compound & symmetry & system & theory & remark & result & experiment \\
\hline
GaP & P63/mmc & - & GFN1-xTB (tight binding) & - & shear modulus (VRH average) 22.28 GPa; E_Hill 60.98 GPa; E − E_ZB 405.8 meV per atom; ν_VRH 0.369; polycrystalline longitudinal sound velocity 4.918 km s⁻¹; v_t (polycrystal) 2.243 km s⁻¹ & GaP (F-43m): shear modulus 56.5 GPa, Young's modulus 142 GPa, longitudinal speed of sound 6.32 km/s (298 K), transverse speed of sound 3.75 km/s; GaP (zincblende, F-43m): Poisson's ratio 0.307 \\
Al3GaIn2N6 & P3m1, #156 & external pressure of 5 GPa & PBE & - & softest optical mode frequency at q = 0 (negative if unstable) 55.64 cm^-1 & - \\
GaInSSe & - & atomically thin sheet, isotropic in-plane strain of -0.5% & MS2 & - & harmonic mean of the directional hole effective masses 0.300 m0 & - \\
ZrSeTe & R3m, #160 & lattice fixed to that of MoSeTe & PBE & - & computed band gap E_g 0.00 eV & - \\
rutile TiO2 & - & +1% uniaxial deformation along [100] & HSEsol & - & computed band gap E_g 3.29 eV & unstrained TiO2 (rutile, P42/mnm): band gap 3.0 eV \\
AlLa3 & Pm-3m, #221 & - & r²SCAN & doubtful: it includes the strain energy of another functional's geometry & formation energy per atom -0.21 eV per atom & - \\
Zn3O2S & Imm2 & - & GW (G0W0@PBE) & - & computed lowest direct bandgap 1.485 eV & - \\
FeNbSe4 & P-6m2 & -2.4% biaxial strain in the (0001) plane & rev-vdW-DF2 & - & atomic volume 19.6 Å³ per atom & - \\
NiFeSrO4 & Cm, #8 & - & PBE+U & - & formation energy per atom -1.84 eV per atom & - \\
ZnCdSSe & P3m1, #156 & - & PET-OMat-S (machine-learned potential) & - & formation energy per atom -0.64 eV per atom & - \\
In2SiGeO7 & Cm, #8 & - & PBEsol & - & shortest center-to-vertex distance in the O coordination polyhedron 1.613 Å; longest center-to-vertex distance in the O coordination polyhedron 1.761 Å & - \\
pyrite-type CdS2 & - & - & r²SCAN & - & computed band gap E_g 1.52 eV & - \\
Al2YLaO6 & P4/mmm, #123 & - & PBEsol & - & shear modulus (VRH average) 141.0 GPa; E_Hill 345.7 GPa; C11 373.1 GPa; C12 133.4 GPa; C13 125.8 GPa & - \\
Au2CoSn & C2/m & at 0.5 GPa & PW91 & - & DOS within ~0.2 eV of E_F 0.822 states/eV per atom; average band velocity magnitude at E_F 3.290 10⁵ m/s; spin polarisation in the vicinity of the Fermi level -64.68 %; maximum local spin moment 1.723 μ_B & - \\
VCrSe2 & C2/m & +2% biaxial strain in the (001) plane & SevenNet-l3i5 (machine-learned potential) & doubtful & E(ε) − E(0) 6.855 meV per atom; mean biaxial stress (tension positive) 3.030 GPa & - \\
WTaS4 & P-6m2, #187 & - & LDA & doubtful: it includes the strain energy of another functional's geometry & formation energy per atom -1.12 eV per atom & - \\